r2SCAN on HSE06 geometries gives the germanium–oxygen complex (Ge_C–O_C) in cubic diamond (C) (charge -1, spin 1/2, about C1 symmetry, nucleus: C with 4 C at 1.48 to 1.56 Å, 1.48 Å from the atom with the most spin) (remark: in a test radical the isotropic part was over 25% off the all-electron value) an isotropic ¹³C hyperfine coupling constant of -26.3 MHz and a dipolar ¹³C hyperfine coupling constant T (A∥ = a_iso + 2T) of 1.54 MHz.
HSE gives a phosphorus-for-carbon substitution adjacent to a vanadium-for-silicon substitution in 4H-CSi (4H polytype, charge 0, spin 1, on the quasi-cubic site of C and the quasi-cubic site of Si, about C3v symmetry, nucleus: C with 3 Si at 1.84 Å and 1 V at 1.99 Å, 1.99 Å from the atom with the most spin, mean of 3 alike) an isotropic ¹³C hyperfine coupling constant of -10.4 MHz, a dipolar ¹³C hyperfine coupling constant T (A∥ = a_iso + 2T) of 1.47 MHz, a Voronoi spin population of the atom of 0.004 electrons, a PAW-sphere s spin population of the atom of -0.003 electrons and an atomic p spin population ρp (PAW sphere) of -0.013 electrons.